LDA run on Ge3Si3N8 [C2] finished: average distance between Si and its 4 nearest neighbours = 1.738 Å
PBE run on Ge3Sn3Si2 [Cm] finished: average distance between Si and its 4 nearest neighbours = 2.581 Å, average distance between Sn and its 4 nearest neighbours = 2.690 Å
PBE run on Zn4Si3GeN8 [P1] finished: average distance between Si and its 4 nearest neighbours = 1.772 Å
r2SCAN run on Zn4Sn2SiGeN8 [P1] finished: average distance between Si and its 4 nearest neighbours = 1.759 Å
PBEsol run on Mg4Sn2SiGeN8 [P1] finished: average distance between Si and its 4 nearest neighbours = 1.768 Å
PBE run on HfSi3O8 [C2] finished: average distance between Si and its 4 nearest neighbours = 1.629 Å
PBEsol run on SiGe3O8 [C2] finished: average distance between Si and its 4 nearest neighbours = 1.641 Å, average distance between Ge and its 4 nearest neighbours = 1.767 Å
PBEsol run on Ba4SiGe3O12 [P1] finished: average distance between Si and its 4 nearest neighbours = 1.646 Å
PBE run on SiGe3 [Imm2] finished: average distance between Si and its 4 nearest neighbours = 2.435 Å
PBE run on Ge3Sn2Si3 [Cm] finished: average distance between Si and its 4 nearest neighbours = 2.489 Å, average distance between Sn and its 4 nearest neighbours = 2.646 Å
PBEsol run on SiGe2N4 [P21/m] finished: average distance between Si and its 4 nearest neighbours = 1.749 Å, average distance between Ge and its 4 nearest neighbours = 1.836 Å
PBEsol run on NaGaSiGeO6 [C2] finished: average distance between Si and its 4 nearest neighbours = 1.643 Å, average distance between Ge and its 4 nearest neighbours = 1.754 Å
PBEsol run on Ge3Sn2SiN8 [Pm] finished: average distance between Si and its 4 nearest neighbours = 1.797 Å, average distance between Sn and its 4 nearest neighbours = 2.007 Å
PBE run on ScInSi2O7 [C2] finished: average distance between Si and its 4 nearest neighbours = 1.644 Å